DFT results

DD-PBE0 on HSE06 geometries gives substitutional Fe on the Si site (Fe_Si) in 4H-carborundum (4H polytype, charge 0, spin 2, on the hexagonal site of Si, about Cs symmetry, nucleus: C with 3 Si at 1.87 to 1.90 Å and 1 Fe at 1.98 Å, 1.98 Å from the atom with the most spin, mean of 2 alike) an isotropic ¹³C hyperfine coupling a of -3.88 MHz, an axial ¹³C hyperfine coupling b (A∥ = a + 2b) of -2.52 MHz and a net spin on the atom (in its Voronoi cell) of -0.042 electrons.